According to HSE06 on r2SCAN geometries, an O atom (bonded to 2 In and 1 Ga; 3.86 Å from the defect) at interstitial H (charge -1; as a hydroxyl; nearest metals Zn at 2.3 Å, In at 2.5 Å, In at 2.6 Å, In at 2.7 Å and In at 2.9 Å) in a-InGaZnO4 cooled at a rate of 270 × 10¹² K/s (remark: such values missed their lab check; a learned potential made the glass; metals trap two of the electrons, and in HSE06 such forms are almost never as stable as charge +1) has a C_Q(¹⁷O) of 5.06 MHz.